With GGA-PBEsol, we obtain for InGa₅Sb₆ [R3] (+2% isotropic strain within the (0001) plane) an energy relative to the unstrained structure of 8.018 meV atom⁻¹ and an avg. in-plane stress (+ = tension) of 2.027 GPa.

With r²SCAN, we obtain for CaMg₂H₆ [P4/mmm] (+1.6% isotropic strain within the (110) plane) an energy relative to the unstrained structure of 2.006 meV atom⁻¹ and an avg. in-plane stress (+ = tension) of 1.674 GPa.

With MACE-MPA-0 (machine-learned potential), we obtain for ScSbO₄ [Cmmm] (-3% biaxial (010) strain at constant perpendicular cell length) an energy relative to the unstrained structure of 40.26 meV atom⁻¹ and an avg. in-plane stress (+ = tension) of -19.12 GPa.

With PET-MAD-S 1.6 (machine-learned potential), we obtain for BaCu2Al [R-3m] (+1.5% uniaxial strain along [0001]) an energy relative to the unstrained structure of 1.033 meV atom⁻¹ and a σ (uniaxial, tension positive) of 1.036 GPa.

Calculations on MnP-type NiGe (+1.6% isotropic strain within the (010) plane) with HSE yield an energy relative to the unstrained structure of 3.369 meV atom⁻¹.

With DFT-LDA, we obtain for BaMgOPo [P63mc] (+3% biaxial strain in the (0001) plane) an energy relative to the unstrained structure of 13.99 meV atom⁻¹ and an avg. in-plane stress (+ = tension) of 2.664 GPa.

With r²SCAN, we obtain for AlNbO₄ [Cmmm] (+1.5% uniaxial strain parallel to [100]) an energy relative to the unstrained structure of 4.049 meV atom⁻¹ and a σ (uniaxial, tension positive) of 8.704 GPa.

With PET-MAD-S 1.6 (machine-learned potential), we obtain for PbCd4Se5 [Imm2] (+3.6% shear strain between [100] and [010]) an energy relative to the unstrained structure of 0.710 meV atom⁻¹ and a shear stress σs of 0.206 GPa.

Calculations on Lu₃HfPd₄ [Cm] (+0.8% uniaxial strain parallel to [001]) with PET-OMat-S (machine-learned potential) yield an energy relative to the unstrained structure of 0.364 meV atom⁻¹ and a σ (uniaxial, tension positive) of 0.691 GPa.

Calculations on CaPbHf₂O₆ [Imm2] (+1% isotropic strain within the (100) plane) with SevenNet-0 (machine-learned potential) yield an energy relative to the unstrained structure of 2.555 meV atom⁻¹ and an avg. in-plane stress (+ = tension) of 2.967 GPa.

Calculations on rhombohedral graphite (C) ([11̄00]–[112̄0] shear strain: +1.12%) with rVV10 yield an energy relative to the unstrained structure of 1.504 meV atom⁻¹ and a shear stress σs of 4.825 GPa.

With r2SCAN+SOC, we obtain for Be₂Zn₂TeSe₃ [Pm] (+2% biaxial (100) strain at constant perpendicular cell length) an energy relative to the unstrained structure of 8.162 meV atom⁻¹ and an avg. in-plane stress (+ = tension) of 2.947 GPa.

Calculations on CoPt3 [Pm-3m] (+1.5% biaxial strain in the (001) plane) with MEAM (force field) yield an energy relative to the unstrained structure of 4.457 meV atom⁻¹ and an avg. in-plane stress (+ = tension) of 3.197 GPa.

Calculations on IrO2 [P42/mnm] (-1% uniaxial strain along [100]) with PET-OMAD-S (machine-learned potential) yield an energy relative to the unstrained structure of 0.305 meV atom⁻¹ and a σ (uniaxial, tension positive) of -0.867 GPa.

Calculations on SrCaAuSb [F4̄3m] (+1.5% [100] uniaxial strain, lateral dimensions fixed) with r2SCAN+rVV10 yield an energy relative to the unstrained structure of 1.373 meV atom⁻¹ and a σ (uniaxial, tension positive) of 1.099 GPa.

With GGA-PBEsol, we obtain for Cs₂PoI₆ [I4/m] (+1.5% isotropic strain within the (001) plane) an energy relative to the unstrained structure of 0.506 meV atom⁻¹ and an avg. in-plane stress (+ = tension) of 0.157 GPa.

With WC, we obtain for KRb₃Pt₂H₄ [P4̄m2] (-0.8% uniaxial strain parallel to [100]) an energy relative to the unstrained structure of 0.153 meV atom⁻¹ and a σ (uniaxial, tension positive) of -0.249 GPa.

With GGA-PBEsol, we obtain for ScIn₂N₃ [P3̄m1] (-2.25% isotropic strain within the (0001) plane) an energy relative to the unstrained structure of 17.53 meV atom⁻¹ and an avg. in-plane stress (+ = tension) of -10.43 GPa.

With GGA-PBEsol, we obtain for InAl₂P₂As [P3m1] (+3% isotropic strain within the (101̄0) plane) an energy relative to the unstrained structure of 17.59 meV atom⁻¹ and an avg. in-plane stress (+ = tension) of 4.014 GPa.

With GGA-PBEsol, we obtain for La2PtPdP2 [P-6m2] (-2% biaxial strain in the (0001) plane) (remark: doubtful) an energy relative to the unstrained structure of 13.95 meV atom⁻¹.

Calculations on Ti₂CSi MAX phase (+0.5% isotropic strain within the (0001) plane) with optB86b-vdW yield an energy relative to the unstrained structure of 0.604 meV atom⁻¹ and an avg. in-plane stress (+ = tension) of 1.582 GPa.

With AM05, we obtain for delafossite CuAlO₂ [R3̄m] (-1% uniaxial strain parallel to [0001]) an energy relative to the unstrained structure of 1.771 meV atom⁻¹ and a σ (uniaxial, tension positive) of -5.318 GPa.

Calculations on FrKF₂ [R3̄m] (-2.4% isotropic strain within the (0001) plane) with r2SCAN+SOC yield an energy relative to the unstrained structure of 3.998 meV atom⁻¹ and an avg. in-plane stress (+ = tension) of -1.157 GPa.

With r²SCAN, we obtain for InAl₂PAs₂ [I4̄m2] (-1% uniaxial strain parallel to [110]) an energy relative to the unstrained structure of 0.549 meV atom⁻¹ and a σ (uniaxial, tension positive) of -0.728 GPa.